First-principles data

| crystal | case | method | remark | result |
|---|---|---|---|---|
| Si0.5Ge0.5(100)-(2×1):H surface (one H per dimer atom) | reaction Si-H* + Sn(NMe2)4 → Si-Sn(NMe2)3* + HNMe2 (ligand exchange on a hydrogen-ended surface), 1.22 nm² surface cell | ωB97M-V//r²SCAN+rVV10 | not checked against measurements; one random arrangement of the alloy; the saddle may be that of another motion | activation barrier (from the adsorbed state) 0.76 eV; transition-state energy (relative to the separated reactants) -0.06 eV; reverse barrier (from the adsorbed products) 0.69 eV |
| hydrogen-terminated germanium (110) with one Ge-H bond per top-layer atom | etch step (*Ge)(*GeH)2Ge• + CH3F(g) → (*Ge)(*GeH)2GeF + CH3(g) (the dangling bond taking F from CH3F), 1.36 nm² surface cell | HSE06-D3(BJ)//r²SCAN+rVV10 with a ωB97M-V cluster correction | r2SCAN+rVV10 missed its lab check on barriers; semilocal DFT tends to lower or remove radicals' barriers | activation barrier (from the adsorbed state) 1.34 eV; transition-state energy (relative to the separated reactants) 1.19 eV; reverse barrier (from the adsorbed products) 1.27 eV; overall barrier (largest rise from any state to a later one, desorption included) 1.34 eV |
| non-crystalline Si2N2O with functional groups at areal densities of 1.7 nm⁻² (NH2), 3.4 nm⁻² (OH) and 3.4 nm⁻² (NH) | etch step (*NH)(*O)SiF2 + HF(g) + H2O(g) → (*NH)SiF3 + *OH + H2O(g) (HF breaking the Si-O back bond, with H2O as the proton's relay; once the site has reacted with 1 HF), at the Si coordinated before reaction to two F (1.58, 1.60 Å), one O (1.62 Å) and one N (1.68 Å), the 1.62 Å bond breaking, 1.18 nm² cell | HSE06-D3(BJ)//r²SCAN+rVV10 | r2SCAN+rVV10 missed its lab check on barriers; a higher saddle may lie on the way; a lower path may exist; its edge-sharing tetrahedra may be unusually reactive; one patch of a glass that a learned potential made; one site of one small amorphous model; the saddle covers only a later part of the step; the surface is metastable, as it has a lower form | activation barrier (from the adsorbed state) 3.11 eV; transition-state energy (relative to the separated reactants) 1.54 eV |
| α-cristobalite SiO2(101) with 4.9 Q3 silanols (single Si-OH) per nm² | reaction O-Cu(acac)* + N2H4 → O-Cu(NHNH2)* + Hacac (co-reactant's ligand exchange; following O-H* + Cu(acac)2 → O-Cu(acac)* + Hacac; the grafted Cu is bonded to one O of the surface), 1.63 nm² surface cell | HSE06-D3(BJ)//r²SCAN+rVV10 with a ωB97M-V cluster correction | r2SCAN+rVV10 missed its lab check on barriers | activation barrier (from the adsorbed state) 1.98 eV; transition-state energy (relative to the separated reactants) 0.60 eV; reverse barrier (from the adsorbed products) 0.13 eV; overall barrier (largest rise from any state to a later one, desorption included) 2.01 eV |
| a-GeS2 | reaction S-S + H2 → S-H + H-S of one molecule with one S-S bond, at the bond with the lowest TS energy found | r²SCAN+rVV10 | barely checked against measurements; a learned potential made the glass; probably about 0.2 eV too low, to judge by coupled cluster on molecules | activation barrier (from the molecule's lowest state beside the bond) 2.11 eV |
| OH/NH-terminated β-Si3N4(0001) (6.0 OH/nm², 6.0 NH/nm²) | etch step (*N)Si(OH)3 + H2O(g) → *NH + Si(OH)4(g) (H2O breaking the last Si-N back bond; once the site has reacted with 2 H2O), 1.50 nm² surface cell | rev-vdW-DF2//r²SCAN+rVV10 | r2SCAN+rVV10 missed its lab check on barriers; the reference surface relaxed to a lower form; the surface is metastable, as it has a lower form | activation barrier (from the adsorbed state) 1.80 eV; transition-state energy (relative to the separated reactants) 1.18 eV; reverse barrier (from the adsorbed products) 2.28 eV |
| ZrO2(001) (monoclinic, clean surface) | etch step *OH + *OH → *O + H2O(g) (H2O forming from OH and a neighbouring OH; once the site has reacted with 2 HF), 1.07 nm² surface cell | HSE06-D3(BJ)//r²SCAN+rVV10 | not checked against measurements; the initial surface may have a lower form; the surface is metastable, as it has a lower form | activation barrier 1.04 eV; reverse barrier (from the adsorbed products) 0.05 eV |
| bare amorphous InGaZnO4 | reaction SiH(NMe2)3 → SiH(NMe2)2* + NMe2* (dissociative adsorption), 1.16 nm² cell | HSE06-D3(BJ)//r²SCAN+rVV10 | r2SCAN+rVV10 missed its lab check on barriers; a higher saddle may lie on the way; one patch of a glass that a learned potential made | activation barrier (from the adsorbed state) 1.32 eV; transition-state energy (relative to the separated reactants) -1.48 eV; reverse barrier 0.19 eV |